Simulation summary

BaPb₂Se₃ in Immm; r²SCAN+rVV10; shortest Pb–Se bond length: 3.06 Å; shortest Ba–Se bond length: 3.16 Å